First-principles data

Be₅Fe [F4̄3m], uniaxially strained by +3% along [001], zero transverse strain by LDA -> total energy per atom referenced to zero strain 6.110 meV/atom, uniaxial tensile stress (negative in compression) 8.530 GPa
PtPd₂Au [P4/mmm], biaxially strained by +2% in the (001) plane by r²SCAN (remark: doubtful) -> total energy per atom referenced to zero strain 4.357 meV/atom
NiPtBi₃ [P2₁/m], -0.75% [001] uniaxial strain by PET-OMAD-S (machine-learned potential) -> total energy per atom referenced to zero strain 0.243 meV/atom, uniaxial tensile stress (negative in compression) -0.444 GPa
Ba₆Bi₃N₂ [I4/mmm], uniaxially strained by +2% along [110], zero transverse strain by PET-MAD-S 1.6 (machine-learned potential) -> total energy per atom referenced to zero strain 2.515 meV/atom, uniaxial tensile stress (negative in compression) 1.067 GPa
CrB-type MoB, -1.6% [010] uniaxial strain by HSE06 -> total energy per atom referenced to zero strain 4.074 meV/atom, uniaxial tensile stress (negative in compression) -7.919 GPa
SiO2 [P6222], -0.8% uniaxial strain along [0001] by LDA -> total energy per atom referenced to zero strain 0.275 meV/atom, uniaxial tensile stress (negative in compression) -0.756 GPa
YAsTe [Pnma], under +3% shear between [001] and [100] by r²SCAN (remark: doubtful: the cells may differ in a second way, such as a distortion that only some of them made, so their differences needn't come from the stated change) -> total energy per atom referenced to zero strain 1.105 meV/atom, τ_shear 0.499 GPa
BaCrO₄ [I4₁/a], -1.5% [100] uniaxial strain by PET-MAD-S 1.6 (machine-learned potential) -> total energy per atom referenced to zero strain 0.401 meV/atom, uniaxial tensile stress (negative in compression) -0.505 GPa
Ruddlesden-Popper Sr₂SnO₄ [I4/mmm], -2% [110] uniaxial strain by GGA-PBEsol -> total energy per atom referenced to zero strain 2.975 meV/atom, uniaxial tensile stress (negative in compression) -3.155 GPa
φ-AgIn2 [I4/mcm], +0.5% uniaxial strain along [110] by r²SCAN (remark: doubtful: the k-mesh, or the interpolation on it, may be too coarse) -> total energy per atom referenced to zero strain -0.050 meV/atom, uniaxial tensile stress (negative in compression) 0.001 GPa
AgGaP₂Se₆ [P3̄1c], biaxially strained by +0.5% in the (0001) plane by r2SCAN+D3(BJ) -> total energy per atom referenced to zero strain 0.419 meV/atom, avg. in-plane stress (+ = tension) 0.669 GPa
Ni₂SiO₄ [Fd3̄m], -1.5% [111] uniaxial strain by rigid-ion Morse (force field) -> total energy per atom referenced to zero strain 1.995 meV/atom, uniaxial tensile stress (negative in compression) -4.475 GPa
AgSc4AlSe8 [P-42m], +2.4% uniaxial strain along [100], other dimensions held by GGA-PBEsol -> total energy per atom referenced to zero strain 1.348 meV/atom, uniaxial tensile stress (negative in compression) 0.720 GPa
TiMo₄Al [C2/m], +0.75% [001] uniaxial strain by PET-OMat-S (machine-learned potential) -> total energy per atom referenced to zero strain 0.617 meV/atom, uniaxial tensile stress (negative in compression) 1.677 GPa
Zr₂Mo₃WO₁₆ [P1], biaxially strained by -1% in the (001) plane by r²SCAN -> total energy per atom referenced to zero strain 1.951 meV/atom, avg. in-plane stress (+ = tension) -2.124 GPa
PbGe₉ [I4̄m2], biaxially strained by +0.5% in the (100) plane by MACE-MPA-0 (machine-learned potential) -> total energy per atom referenced to zero strain 0.462 meV/atom, avg. in-plane stress (+ = tension) 0.589 GPa